Simulation summary

crystal; symmetry; case; method; remark; result; observed
alpha-Li2O(111); -; 15.9 Å film; LDA; doubtful: it includes the strain energy of another functional's geometry; surface formation energy 0.8 J/m²; -
ZnReTaMg; F-43m; substitutional molybdenum on the rhenium site, 1 in 8; PET-OMat-S (machine-learned potential); -; substitution energy E_sub 0.6 eV; -
BiCdO2Br; P21/m; -; r²SCAN+D3(BJ)-ATM; -; E_form -1.4 eV/atom; -
TiTa3Si4; Fmmm; -; PBE; -; average nearest-neighbor distance around Ta (CN = 12) 2.836 Å; -
Al3CoTi2(110); P4mm; 4.1 Å film; PBE; -; vacuum work function 3.7 eV; -
Zn2SSe; P-4m2; neutral Zn-on-Se antisite, 32-atom cell, from the pure elements; r2SCAN; -; defect formation enthalpy ΔHf 4.1 eV; -
CuPdSi4; R-3m; -; PET-OMat-S (machine-learned potential); -; E_form 0.0 eV/atom; -
Ga2Ca(10-10); P63/mmc; 7.8 Å film; LDA; -; vacuum work function 4.6 eV; -
TiZr2HfO8; I-4; neutral interstitial copper atom, 24-atom cell; PBE; -; "total spin magnetic moment of the cell 1 μB; highest spin magnetic moment among all atomic sites 0.317 μB"; -
AlZnIr4B4; C2/m; -; PBE; -; near-Fermi-level density of states (DOS, window half-width ≈ 0.2 eV) 0.212 states/eV per atom; -
Ga2SeS; -; neutral antisite selenium on the sulfur sublattice in a sheet, 48-atom cell, from the pure elements; PBE; -; defect formation enthalpy ΔHf 0.1 eV; -
alpha-V2O5(010); Pmmn; 17.3 Å film; PBEsol; -; E_vac − E_CBM 5.7 eV; V2O5 (Pmmn): electron affinity 6.46 eV